Within DFT (LDA), the point defect Ta_Mg^0 in Mg3TiTa3N8 (magnesium titanium tantalum nitride) in R-3m (30 atoms per supercell) (remark: doubtful: the average over energy may be far from the value at the Fermi level itself, and can even change the other way) is found to have a mean density of states in a window of roughly ±0.4 eV centred on EF of 0.217 states/eV per atom.

Zr5Zn intermetallic in P4/mmm was studied in r2SCAN+SOC, where its mean density of states in a window of roughly ±0.4 eV centred on EF equals 1.129 states/eV per atom.

Within B3PW91, pyrite-type PdN2 (remark: doubtful) is found to have a calculated widest DOS gap near the Fermi level EF of 0.651 eV and a calculated E_LUMO − E_HOMO of 0.651 eV.

Within DFT-r2SCAN, alpha-CsReO4(001) surface (thickness t = 11.0 Å) is found to have a CBM depth below vacuum of 3.19 eV.